Simulation summary

Crystal; Symmetry; Method; Remark; Result
Ca3CdO4; No. 221; DFT-r2SCAN; -; "density 4.54 g/cm³; energy above competing phases 2 meV/atom; cohesive energy 5.07 eV/atom"
BiInF8(001) surface; No. 12; HSE06, as a correction to r²SCAN+rVV10; the crystal distorts in a learned potential; "ionisation energy by HSE06 12.15 eV; electron affinity by HSE06 at the most stable face 7.11 eV"
Mg2TiB4; No. 166; DFT-r2SCAN; -; bulk modulus 138 GPa
La9Ni38; No. 166; DFT-r2SCAN; -; bulk modulus 121 GPa